DFT results

## MnCo3B2 (110) surface (Fmm2), 7.2 Å film
HSE results
computed bandgap: 0.00 eV